DFT results

- molybdenite (MoS2) (space group P63/mmc), N-Ti pair (N_S–Ti_Mo), 2H polytype, at the measured lattice, charge -1, atom: Ti with 1 N at 1.97 Å and 5 S at 2.43 to 2.49 Å, part of the defect: r²SCAN ΔSCF (remark: such values missed their lab check, which had only other elements) Ti 2p BE shift referenced to the titanium-on-molybdenum defect with charge -2 0.66 eV, Ti 2p initial-state CLS vs. Ti_Mo (q = -2) 0.66 eV, final-state contribution to the Ti 2p core-level shift relative to Ti on the Mo site in charge state -2 0.00 eV
- orthorhombic Hf0.5Zr0.5O2 between TiN(111) electrodes with 5.6 more O per nm², Ti atom (bonded to 4 N at 2.05 to 2.13 Å and 2 O at 2.14 to 2.21 Å; bonded to the added N; in the electrode's outer plane that the polarization points towards) at N on O's site (1.5 Å outside the electrode's outer plane that the polarization points towards) in a stack: PBEsol ΔSCF on r²SCAN geometries (remark: atoms' shifts narrowly missed their lab check; one small model of the interface; the oxide has a head-to-head domain wall) Ti 2p BE shift vs. the same atom without the defect -0.04 eV, ΔEB^initial(Ti 2p) vs. the same atom without the defect -0.13 eV, ΔEB^final(Ti 2p), screening term only, vs. the same atom without the defect 0.09 eV
- monoclinic HfO2, C-Ti pair (C_O–Ti_Hf), charge +2, on the O site with 3 Hf at 2.04 to 2.14 Å, atom: Ti with 6 O at 1.95 to 2.32 Å and 1 C at 1.98 Å, part of the defect: PBEsol ΔSCF on r²SCAN geometries (remark: such values missed their lab check, which had only other elements) Ti 2p BE shift referenced to the titanium-on-hafnium defect with charge 0 -0.84 eV
- monoclinic HfO2(010) between TiN(001) electrodes with 7.5 more O per nm², Ti atom (bonded to 1 O at 1.81 Å and 5 N at 2.04 to 2.21 Å; 2.7 Å from the defect's centre; in the electrode's outer plane) at H on O's site (2.0 Å into the monoclinic HfO2(010) from the electrode's outer plane) in a stack: PBEsol ΔSCF on r²SCAN geometries (remark: atoms' shifts narrowly missed their lab check; one small model of the interface; includes a wider rearrangement of the stack; atoms move off their sites) Ti 2p BE shift vs. the same atom without the defect 0.03 eV, ΔEB^initial(Ti 2p) vs. the same atom without the defect 0.22 eV, ΔEB^final(Ti 2p), screening term only, vs. the same atom without the defect -0.19 eV
- bixbyite In2O3 (space group Ia-3), Ga on In's site next to Ti on In's site, charge +1, on the In site with 6 O at 2.13 to 2.23 Å, atom: Ti with 6 O at 1.86 to 2.17 Å, part of the defect: PBEsol ΔSCF on r²SCAN geometries (remark: such values missed their lab check, which had only other elements) Ti 2p BE shift referenced to the titanium-on-indium defect with charge +1 -0.13 eV
- 4H-SiC, F-Ti pair (F_C–Ti_Si), 4H polytype, charge +1, on the C site with 4 Si at 1.88 to 1.90 Å and the Si site with 4 C at 1.88 to 1.89 Å, atom: Ti with 3 C at 1.98 to 2.20 Å and 1 F at 2.14 Å, part of the defect: r²SCAN ΔSCF (remark: such values missed their lab check, which had only other elements) Ti 2p BE shift referenced to the titanium-on-silicon defect with charge 0 0.18 eV, Ti 2p initial-state CLS vs. Ti_Si (q = 0) 0.62 eV, final-state contribution to the Ti 2p core-level shift relative to Ti on the Si site in charge state 0 -0.44 eV
- rutile (TiO2), Mg-vacancy pair (Mg_Ti–V_O), charge 0, atom: Ti with 5 O at 1.77 to 1.93 Å, 2.3 Å from the defect: r²SCAN ΔSCF (remark: such values missed their lab check, which had only other elements) binding-energy shift of the Ti 2p photoemission peak from its position in the defect-free material -0.31 eV, Ti 2p initial-state CLS vs. defect-free bulk -0.47 eV, screening contribution to the Ti 2p binding-energy shift with respect to the pristine crystal 0.16 eV
- amorphous Al2O3 between TiN(001) electrodes, Ti atom (bonded to 5 N at 2.03 to 2.14 Å and 1 O at 2.21 Å; bonded to the added O; 4.2 Å into the electrode from the electrode's outer plane) at O on N's site (4.2 Å into the electrode from the electrode's outer plane) in a stack: r²SCAN ΔSCF (remark: atoms' shifts narrowly missed their lab check; one small model of the interface; the stack has a lower, rebuilt form) Ti 2p BE shift vs. the same atom without the defect -0.03 eV
- AlN, Be-Ti pair (Be_Al–Ti_Al), charge 0, atom: Ti with 4 N at 1.88 to 1.97 Å, part of the defect: r²SCAN ΔSCF (remark: such values missed their lab check, which had only other elements) Ti 2p BE shift referenced to the titanium-on-aluminum defect with charge +1 -0.64 eV, Ti 2p initial-state CLS vs. Ti_Al (q = +1) -0.63 eV, final-state contribution to the Ti 2p core-level shift relative to Ti on the Al site in charge state +1 -0.01 eV
- TiN(001)/a-ZrO2/TiN(001) stack with 5.2 extra O atoms per nm², Ti atom (bonded to 5 N at 2.03 to 2.16 Å and 1 O at 2.19 Å; bonded to the added O; 2.1 Å into the electrode from the electrode's outer plane) at O on N's site (4.3 Å into the electrode from the electrode's outer plane) in a stack: LAK ΔSCF on r²SCAN geometries (remark: atoms' shifts narrowly missed their lab check; one small model of the interface) Ti 2p BE shift vs. the same atom without the defect 0.12 eV